First-principles data

With r2SCAN + transition-state theory, we obtain for interstitial H in a non-crystalline In-Ga-Zn mixed oxide (In:Ga:Zn = 4:2:3 by moles of metal) (model 6 (168 atoms/cell)) (remark: a learned potential made the glass; the activation energy is too high, to judge by measurements) a log10 of the diffusion pre-exponential factor D$_0$ in cm²/s, charge state +1, 100 to 400 °C of -1.2.